We ran r2SCAN+rVV10 on perovskite SrTiO3 with 2 Bi for Sr and 2 Sc for Ti in 8 formula units (one quasi-random cell, stress-free, space group Cc, pseudocubic axes a ≤ b ≤ c) (remark: not checked against measurements; the cell is polar, so this may be a frozen ferroelectric's response; omits the quantum motion that keeps real SrTiO3 non-polar; includes local shifts around the defects) and found that its P_ionic from formal oxidation states is 29.0 μC cm⁻².
We ran DFT (LDA) on perovskite KNbO3 ((110) film at 0% biaxial strain, space group R3m, pseudocubic axes a ≤ b) (remark: not checked against measurements; the cell is polar, so this may be a frozen ferroelectric's response; one mode may be slightly unstable) and found that its P_ionic from formal oxidation states is 19.8 μC cm⁻².
We ran DFT-PBEsol on Ga-doped rutile TiO₂ with 2 Ga replacing Ti and 1 O vacancy per 8 formula units (coherent epitaxial (101) film on MoO₂, most stable of the arrangements tested, P1 structure, in the ideal rutile frame) (remark: not checked against measurements; for one orientation of the dopants; the film keeps a shear from its dopants' order; undoped rutile TiO2 comes out much too soft; includes local shifts around the defects) and found that its P_ionic from formal oxidation states is 14.0 μC cm⁻².
We ran r2SCAN+rVV10 on the 8-formula-unit SrTiO₃ perovskite supercell with 4 Ba substituted for Sr (one quasi-random cell, (110) film at -2% biaxial strain, space group Ama2, pseudocubic axes a ≤ b) (remark: not checked against measurements; for one orientation of the dopants; the cell is polar, so this may be a frozen ferroelectric's response; omits the quantum motion that keeps real SrTiO3 non-polar; includes local shifts around the defects) and found that its P_ionic from formal oxidation states is 16.5 μC cm⁻².
When the 8-formula-unit SrTiO₃ perovskite supercell with 1 Pb substituted for Sr (stress-free, space group R3, pseudocubic axes a ≤ b ≤ c) is calculated with r2SCAN+rVV10 (remark: not checked against measurements; the cell is polar, so this may be a frozen ferroelectric's response; omits the quantum motion that keeps real SrTiO3 non-polar; includes local shifts around the defects), the P_ionic from formal oxidation states is 14.7 μC cm⁻².